Calculated properties

Crystal, Symmetry, Theory, D(E) averaged from about 0.2 eV below to about 0.2 eV above E_F [states/eV per atom]
In2Se, P63/mmc, HSE06 hybrid DFT, 0.291